1. gaseous SiF2(NCO), name: difluoro(isocyanato)silicon: ωB97M-V//ωB97X-D3(BJ) Si 3s contribution to the orbital from which the electron is removed in vertical ionisation 34 %, Si 3p contribution to the orbital from which the electron is removed in vertical ionisation 31 %, F 2p contribution to the orbital from which the electron is removed in vertical ionisation 13 %, N 2p contribution to the orbital from which the electron is removed in vertical ionisation 9 %, O 2p contribution to the orbital from which the electron is removed in vertical ionisation 4 %, proportion of the orbital losing an electron on vertical ionization that is not described by the free atoms' occupied shells 6 %
2. gaseous SiCpCl, name: chloro(cyclopentadienyl)silicon: ωB97M-V//ωB97X-D3(BJ) Si 3s contribution to the orbital from which the electron is removed in vertical ionisation 31 %, Si 3p contribution to the orbital from which the electron is removed in vertical ionisation 27 %, C 2p contribution to the orbital from which the electron is removed in vertical ionisation 21 %, Cl 3p contribution to the orbital from which the electron is removed in vertical ionisation 18 %, RMS radius of the vertically ionized orbital 1.9 Å
3. gaseous SiCl(NCO), name: chloro(isocyanato)silicon: ωB97M-V//ωB97X-D3(BJ) Si 3s contribution to the orbital from which the electron is removed in vertical ionisation 36 %, Si 3p contribution to the orbital from which the electron is removed in vertical ionisation 23 %, Cl 3p contribution to the orbital from which the electron is removed in vertical ionisation 19 %, N 2p contribution to the orbital from which the electron is removed in vertical ionisation 12 %, O 2p contribution to the orbital from which the electron is removed in vertical ionisation 6 %, RMS radius of the vertically ionized orbital 1.9 Å
4. gaseous SiCl2(PH3), name: dichloro(phosphine)silicon: ωB97M-V//ωB97X-D3(BJ) Si 3s contribution to the orbital from which the electron is removed in vertical ionisation 31 %, Cl 3p contribution to the orbital from which the electron is removed in vertical ionisation 28 %, Si 3p contribution to the orbital from which the electron is removed in vertical ionisation 28 %, P 3p contribution to the orbital from which the electron is removed in vertical ionisation 6 %, RMS radius of the vertically ionized orbital 2.0 Å
5. gaseous SiF2, name: silicon difluoride: ωB97M-V//ωB97X-D3(BJ) Si 3s contribution to the orbital from which the electron is removed in vertical ionisation 56 %, F 2p contribution to the orbital from which the electron is removed in vertical ionisation 22 %, Si 3p contribution to the orbital from which the electron is removed in vertical ionisation 19 %, RMS radius of the vertically ionized orbital 1.4 Å